First-principles data

Crystal; Space group; Method; Mean atomic volume [Å3/atom]
Cu₂Ga₂Zr; I4/mmm, tetragonal; MACE-MPA-0 (machine-learned potential); 15.8